Computed values

Q: What does r²SCAN give for a Ga atom (bonded to 4 O; 3.49 Å from the defect) at an O vacancy holding two H (charge +2; as one H on metal and a hydroxyl; the missing O was bonded to 1 In, 1 Ga and 1 Zn; nearest metals In at 2.0 Å, Ga at 2.0 Å, Zn at 2.5 Å, Zn at 2.9 Å and Ga at 2.9 Å) in amorphous InGaZnO₄ generated with a cooling rate of 3 K/ps (remark: such values missed their lab check; a learned potential made the glass; the sign means little, as η is near 1)?
A: The ⁷¹Ga C_Q is -16.9 MHz and the electric-field-gradient (EFG) asymmetry η is 1.